First-principles data

We ran PBE+D3(BJ) on CuBiSe2 (space group Pmmn, No. 59) ((010) plane strained biaxially by +0.8%) (remark: doubtful) and found that its strain along the (010) plane normal is -1.086 %.